Calculated properties

At the DFT-r2SCAN level, the 14 O atoms (those within 4 Å of the defect) at an O vacancy (charge 0; the missing O was bonded to 3 Ga; nearest metals Ga at 1.6 Å, Ga at 1.7 Å, Ga at 2.1 Å, Zn at 2.8 Å and Ga at 3.0 Å) in amorphous Ga-Zn oxide (Ga:Zn = 5:1) (remark: not checked against measurements; a learned potential made the glass) shows an average defect-induced change in the initial-state O 1s binding energy of the same atoms of -0.07 eV. According to DFT-r2SCAN, the 12 O atoms (those within 4 Å of the defect) at an O vacancy holding one H (charge +1; as H on metal; the missing O was bonded to 1 In and 3 Zn; nearest metals Zn at 2.0 Å, Zn at 2.1 Å, In at 2.4 Å, Zn at 2.8 Å and Zn at 3.4 Å) in In-Zn-O in the amorphous phase (In:Zn at. ratio 1:3) (remark: not checked against measurements; a learned potential made the glass; without the cell's charged background, about 0.2 eV higher per unit of positive charge) has an average defect-induced change in the initial-state O 1s binding energy of the same atoms of 0.11 eV.